compound  space group  case  theory  remark  result
CuAuSn  R-3m  on the lattice of CuInSn  r2SCAN  -  density of states within about 0.2 eV of the Fermi energy 0.379 states/eV per atom; polarization-averaged intraband plasma energy 6.811 eV; in-plane Drude plasma frequency 7.263 eV; bare c-axis plasma frequency ω_p,c 5.801 eV; ρ_0λ averaged over transport directions 11.08 10⁻¹⁶ Ω m²; basal-plane ρλ 10.00 10⁻¹⁶ Ω m²
ZrVN2  P-6  -  PBEsol  -  density of states within about 0.4 eV of the Fermi energy 0.466 states/eV per atom; Hill shear modulus 125.1 GPa; aggregate Young's modulus Y (VRH) 322.6 GPa; elastic tensor component C11 418.6 GPa; elastic tensor component C12 203.7 GPa; elastic tensor component C13 134.5 GPa
Nb2MoZn  P4/mmm  -  r2SCAN  -  D_calc 8.787 g/cm3; avg. NN distance r_NN 2.771 Å; a-axis lattice constant 3.282 Å; cell parameter along the c axis 6.092 Å; average of the 14 shortest interatomic distances from the Zn site 2.964 Å
ZrTaAlC  P-6m2  -  PET-MAD-S 1.6 (machine-learned potential)  -  cell volume per atom 16 Å^3/atom
GeBi2S2Te2  R3m  -  rVV10  without LO-TO splitting  highest-frequency Γ mode without LO–TO splitting 228 1/cm
Ti3ZnC2 MAX phase  -  -  MS-B86bl  -  density of states within about 0.4 eV of the Fermi energy 0.463 states/eV per atom
Pb3Zn3Se5Te  P3m1  -  r2SCAN  without LO-TO splitting  highest-frequency Γ mode without LO–TO splitting 206 1/cm
Ti2Pd2LiAg  Amm2  -  PBEsol  -  density of states within about 0.2 eV of the Fermi energy 0.729 states/eV per atom
Cs3Bi3SeS5  Cm  -  r2SCAN  -  effective mass of electrons 0.24 mₑ
CdThF6  Fm-3m  -  r2SCAN  -  ΔH_f -3.6 eV atom⁻¹
Y2CoPtB  P4/mmm  -  BLYP  -  computed E_g 0.0 eV
CoPdCu2N  P4/mmm  (001)-plane biaxial strain: -4.5%  PBEsol  without LO-TO splitting  highest-frequency Γ mode without LO–TO splitting 727 1/cm
Li2H6PtO6  P-3  (0001)-plane biaxial strain: -1.5%  B1WC  -  computed direct band gap 4.416 eV
Ba2SrSeO6  Fm-3m  -  optB88-vdW  -  cell volume per atom 15 Å^3/atom
Sc3SeTe2  Immm  -  HSE06  -  computed E_g 0.0 eV
alpha-CO  P213  at p = 1.5 GPa  rVV10  -  softest optical mode frequency at q = 0 (negative if unstable) 50.61 1/cm
Al5P2As3  I-4m2  -  r2SCAN  -  ΔH_f -0.7 eV atom⁻¹
SrIn2P2  R-3m  -  HSE06  -  computed direct band gap 0.881 eV
CdPb3S3Se  R3m  -  SOGGA  -  cell volume per atom 31 Å^3/atom
Ta2NbGe6  C222  -  PBEsol  -  cell volume per atom 16 Å^3/atom
AuCl  I41/amd  -  PBEsol  -  softest optical mode frequency at q = 0 (negative if unstable) 33.11 1/cm
CaYB2O6  R-3  -  MACE-MPA-0 (machine-learned potential)  without LO-TO splitting  highest-frequency Γ mode without LO–TO splitting 1072 1/cm
ScGeSbSe4  R3m  -  HSE06  doubtful: it includes the strain energy of another functional's geometry  ΔH_f -0.8 eV atom⁻¹
PbBi2S4  R-3m  in the unit cell of CaBi2S4  r2SCAN+rVV10  -  avg. NN distance r_NN 2.807 Å; average of the 6 shortest interatomic distances from the Pb site 2.927 Å
ZrGaAl2  I4/mmm  at p = 20 GPa  r2SCAN  -  volume change -12.81 %
Ba2CdTeO6  R-3  +3.6% biaxial strain in the (0001) plane, other dimensions held  PBEsol  -  strain energy 29.02 meV/atom; average in-plane stress (σ_xx + σ_yy)/2 (tensile > 0) 8.117 GPa
YScIrZn  F-43m  -  PBEsol  -  elastic tensor component C44 34.38 GPa; polarization-averaged intraband plasma energy 4.951 eV; ρ_0λ averaged over transport directions 11.33 10⁻¹⁶ Ω m²; polycrystalline Poisson's ratio ν (Hill average) 0.366; polycrystalline longitudinal sound velocity 4.277 km s⁻¹; transverse sound velocity v_t of the polycrystalline aggregate 1.967 km s⁻¹
La2CuAgPt4Zn4  P2/m  -  r2SCAN  -  cell volume per atom 18 Å^3/atom
Ga5PAs3Sb  Imm2  -  r2SCAN  -  ΔH_f -0.4 eV atom⁻¹
Rh2AgIn  P4/mmm  on the lattice of Rh2ZnIn  r2SCAN  -  density of states within about 0.2 eV of the Fermi energy 0.839 states/eV per atom; Fermi-surface average of v_F 3.873 10⁵ m/s
Rb4H3Cl  Pm-3m  -  evGW0@r2SCAN  -  computed E_g 5.8 eV
Zr2As  P-62m  on the lattice of Ti2As  PBEsol  doubtful: the average over energy may be far from the value at the Fermi level itself, and can even change the other way  density of states within about 0.2 eV of the Fermi energy 0.657 states/eV per atom